Calculated properties

an extra Li atom in phosphosilicate glass with one P to eight Si, charge +1, mean over cells by DD-PBE0 on r2SCAN geometries (remark: not checked against measurements; the glass is a bond-switching model) → diffusion barrier for 10 Å of travel starting at the global-minimum site 0.92 eV